Simulation summary

clean 2×1-reconstructed Si(001) surface, band of the scissor of SiH2 bonded to C and Ge (one mode per cell) at the reacting site after the step SiH3CH3(g) → SiH2CH3* + H* (at neighbouring atoms of two dimers in one row (bare Ge and bare Ge)), A_cell = 2.4 nm²
functional: r²SCAN+rVV10
remark: not checked against measurements; the product may have lower forms
infrared band strength per cell for out-of-plane polarisation: 19 km/mol

a-InGaZnO4 terminated by OH at an areal density of 6.9 nm⁻², band of the C-C stretch of CH3 bonded to C (mixed with the wag of SiH2 bonded to N and O; the lower in wavenumber of 2 such; 2 modes per cell) at the reacting site before the step O-H* + O-SiH2(NEt2)* → (O)2SiH2* + HNEt2 (earlier: SiH2(NEt2)2 binds at O-H and loses NEt2 as HNEt2), A_cell = 1.2 nm²
functional: GGA-PBEsol
remark: not checked against measurements; one small patch, and a learned potential made the glass; rough, from few k-points
absolute IR intensity A per cell (E ∥ surface, both directions summed): 410 km/mol

hydroxylated α-cristobalite SiO2(101) (single silanols, 4.9 OH/nm²), band of the bend of OH bonded to Si (mixed with the Si-O stretch of OH bonded to Si; motion of the slab's own bonds; the lower in wavenumber of 2 such; one mode per cell) at the reacting site after the step O-H* + Hf(MeCp)2Me(OMe) → O-Hf(MeCp)Me(OMe)* + MeCpH, A_cell = 1.6 nm²
functional: GGA-PBEsol
remark: not checked against measurements; the product may have lower forms
infrared band strength per cell for out-of-plane polarisation: 1.7 km/mol

hydroxylated m-HfO2(-111) (2.3 terminal OH and 2.3 μ-OH per nm²), band of the rock of CH3 bonded to In (the higher in wavenumber of 2 such; 2 modes per cell) at the reacting site after the step O-H* + InMe3 → O-InMe2* + CH4, A_cell = 1.3 nm²
functional: rev-vdW-DF2
remark: not checked against measurements; the product may have lower forms
infrared band strength per cell for out-of-plane polarisation: 33 km/mol

NH2/NH-terminated β-Si3N4(0001) (6.0 NH2 nm⁻², 6.0 NH nm⁻²), band of the antisymmetric N-H stretch of hydrogen-bonded NH2 bonded to Si (mixed with the antisymmetric N-H stretch of weakly hydrogen-bonded NH2 bonded to Si; one mode per cell) at the reacting site after the step Ru(dmbd)(CO)3 → Ru(dmbd)(CO)2* + CO (dmbd = 2,3-dimethylbutadiene), A_cell = 1.5 nm²
functional: rev-vdW-DF2
remark: not checked against measurements; the product may have lower forms
infrared band strength per cell for out-of-plane polarisation: 53 km/mol

clean Si0.25Ge0.75(001)-2×1, band of the scissor of PH2 bonded to Si (one mode per cell) at the reacting site after the step PH3(g) → PH2* + H* (at the two atoms of one dimer (bare Si and bare Si)), 2.5 nm² cell
functional: GGA-PBEsol
remark: not checked against measurements; the product may have lower forms; rough, from few k-points
absolute IR intensity A per cell (E ∥ surface, both directions summed): 26 km/mol

4H-SiC(0001) with 1 ML of H atop the surface Si atoms, band of the antisymmetric C-H stretch of CH3 bonded to N (the 3rd highest in wavenumber of 3 such; 6 modes per cell) at the reacting site after the step Si-H* + Hf(NMe2)4 → Si-Hf(NMe2)3* + HNMe2, A_cell = 1.0 nm²
functional: GGA-PBEsol
remark: not checked against measurements; the product may have lower forms
infrared band strength per cell for out-of-plane polarisation: 98 km/mol

H-covered Ge(001)-2×1, with its top layer of Si, band of the scissor of SiH2 bonded to two Ge (2 modes per cell) at the reacting site before the step H* + H* → H2(g) (with both atoms from the first of two neighbouring top atoms that aren't dimerised (SiH-H and SiH-H); each site atom also has an outer H), A_cell = 2.6 nm²
functional: rev-vdW-DF2
remark: not checked against measurements
infrared band strength per cell for out-of-plane polarisation: 29 km/mol

pristine Ir(111), band of the bend of CH bonded to two C and Ru (the 5th highest in wavenumber of 6 such; 2 modes per cell) at the reacting site after the step RuCp2 → Ru(C5H5)* + C5H5*, A_cell = 1.0 nm²
functional: r²SCAN+rVV10
remark: not checked against measurements; the product may have lower forms
infrared band strength per cell for out-of-plane polarisation: 0.1 km/mol

pristine Al(111), band of the C-C stretch of CH bonded to two C (the 2nd highest in wavenumber of 4 such; 2 modes per cell) at the reacting site after the step RuCp2 → Ru(C5H5)* + C5H5*, A_cell = 1.1 nm²
functional: r²SCAN+rVV10
remark: not checked against measurements; the product may have lower forms
infrared band strength per cell for out-of-plane polarisation: 0.1 km/mol

hydroxylated monoclinic ZrO2(-111), with 4.5 bridging OH per nm², band of the O-H stretch of hydrogen-bonded OH bonded to two Zr (one mode per cell) at the reacting site before the step O-H* + O-HfCl3* → (O)2HfCl2* + HCl (earlier: HfCl4 binds at O-H and loses Cl as HCl), 1.3 nm² cell
functional: rev-vdW-DF2
remark: not checked against measurements
infrared band strength per cell for out-of-plane polarisation: 51 km/mol